Simulation summary

tetragonal lithium ytterbium tetrafluoride [I4_1/a, no. 88] by r2SCAN => one-dimensional rms displacement of Li atoms at 298 K 0.113 Å, one-dimensional rms displacement of Yb atoms at 298 K 0.074 Å, one-dimensional rms displacement of F atoms at 298 K 0.102 Å
monoclinic RhSbSe4 [C2/m, no. 12] by r2SCAN+rVV10 => one-dimensional rms displacement of Rh atoms at 298 K 0.074 Å, one-dimensional rms displacement of Sb atoms at 298 K 0.087 Å, one-dimensional rms displacement of Se atoms at 298 K 0.088 Å
PdGeSeS2 [C2/m] by r2SCAN+rVV10 => one-dimensional rms displacement of Pd atoms at 298 K 0.107 Å, one-dimensional rms displacement of Ge atoms at 298 K 0.111 Å, one-dimensional rms displacement of Se atoms at 298 K 0.111 Å, one-dimensional rms displacement of S atoms at 298 K 0.118 Å
monoclinic Zn(NO3)2·2H2O [P2_1/c, no. 14] by r2SCAN+rVV10 => one-dimensional rms displacement of Zn atoms at 298 K 0.111 Å, one-dimensional rms displacement of N atoms at 298 K 0.110 Å, one-dimensional rms displacement of H atoms at 298 K 0.198 Å, one-dimensional rms displacement of O atoms at 298 K 0.131 Å
rhombohedral Sr3LaNb3O12 [R3, no. 146] by r2SCAN => one-dimensional rms displacement of Sr atoms at 298 K 0.092 Å, one-dimensional rms displacement of La atoms at 298 K 0.080 Å, one-dimensional rms displacement of Nb atoms at 298 K 0.062 Å, one-dimensional rms displacement of O atoms at 298 K 0.099 Å
orthorhombic BiMg2IrO8 [Cmmm, no. 65] by r2SCAN => one-dimensional rms displacement of Bi atoms at 298 K 0.070 Å, one-dimensional rms displacement of Mg atoms at 298 K 0.076 Å, one-dimensional rms displacement of Ir atoms at 298 K 0.056 Å, one-dimensional rms displacement of O atoms at 298 K 0.083 Å
goethite (iron(III) oxyhydroxide) [Pnma, no. 62] by r2SCAN+U => one-dimensional rms displacement of Fe atoms at 298 K 0.066 Å, one-dimensional rms displacement of O atoms at 298 K 0.075 Å, one-dimensional rms displacement of H atoms at 298 K 0.137 Å
monoclinic Ba6Te5S [C2/m, no. 12] by r2SCAN+rVV10 => one-dimensional rms displacement of Ba atoms at 298 K 0.115 Å, one-dimensional rms displacement of Te atoms at 298 K 0.114 Å, one-dimensional rms displacement of S atoms at 298 K 0.121 Å
SrIr2 [Fd-3m] by r2SCAN => one-dimensional rms displacement of Sr atoms at 298 K 0.083 Å, one-dimensional rms displacement of Ir atoms at 298 K 0.083 Å
monoclinic AgMo3O6(PO4)2 [P2_1/m, no. 11] by r2SCAN+U => one-dimensional rms displacement of Ag atoms at 298 K 0.146 Å, one-dimensional rms displacement of Mo atoms at 298 K 0.081 Å, one-dimensional rms displacement of P atoms at 298 K 0.077 Å, one-dimensional rms displacement of O atoms at 298 K 0.115 Å
LaOS [Cmce] by r2SCAN => one-dimensional rms displacement of La atoms at 298 K 0.073 Å, one-dimensional rms displacement of O atoms at 298 K 0.086 Å, one-dimensional rms displacement of S atoms at 298 K 0.099 Å
tetragonal HfSnO4 [I-4m2, no. 119] by r2SCAN => one-dimensional rms displacement of Hf atoms at 298 K 0.060 Å, one-dimensional rms displacement of Sn atoms at 298 K 0.060 Å, one-dimensional rms displacement of O atoms at 298 K 0.085 Å
trigonal YCuSeS [P3m1, no. 156] by r2SCAN => one-dimensional rms displacement of Y atoms at 298 K 0.092 Å, one-dimensional rms displacement of Cu atoms at 298 K 0.122 Å, one-dimensional rms displacement of Se atoms at 298 K 0.088 Å, one-dimensional rms displacement of S atoms at 298 K 0.092 Å
orthorhombic SrScAsH2 [Cmcm, no. 63] by r2SCAN => one-dimensional rms displacement of Sr atoms at 298 K 0.088 Å, one-dimensional rms displacement of Sc atoms at 298 K 0.078 Å, one-dimensional rms displacement of As atoms at 298 K 0.082 Å, one-dimensional rms displacement of H atoms at 298 K 0.151 Å
Ba3BAsS7 [Pnma] by r2SCAN+rVV10 => one-dimensional rms displacement of Ba atoms at 298 K 0.120 Å, one-dimensional rms displacement of B atoms at 298 K 0.111 Å, one-dimensional rms displacement of As atoms at 298 K 0.102 Å, one-dimensional rms displacement of S atoms at 298 K 0.131 Å
orthorhombic CdZnTeSe [I2_12_12_1, no. 24] by r2SCAN+rVV10 => one-dimensional rms displacement of Cd atoms at 298 K 0.140 Å, one-dimensional rms displacement of Zn atoms at 298 K 0.129 Å, one-dimensional rms displacement of Te atoms at 298 K 0.115 Å, one-dimensional rms displacement of Se atoms at 298 K 0.115 Å